CN|Si1Ge2Si1|H at +0.5% strain with 18×10¹² electrons per cm² by VASP (PBE, rigid bands) -> gate bias voltage -1.51 V, gate-stack CET 1.80 nm
Cl|Ge5Si1|NC at −3% strain with 6×10¹² electrons per cm² by our DFT code (LDA, charged gate) -> gate bias voltage -0.377 V, gate-stack CET 1.63 nm
F|Si2Ge4|H with 3×10¹² electrons per cm² by Quantum ESPRESSO (PBE, charged gate) -> gate bias voltage -0.911 V, gate-stack CET 2.03 nm
electron-doped CN/Si5/Br (ε = +2%, n = 2×10¹³ cm⁻²) by r2SCAN meta-GGA -> gate bias voltage -1.95 V, gate-stack CET 1.81 nm
H/Si4/Cl (ε = +1%, p_2D = 1.65×10¹³ cm⁻²) by Quantum ESPRESSO (PBE, charged gate) -> gate bias voltage -1.50 V, gate-stack CET 1.78 nm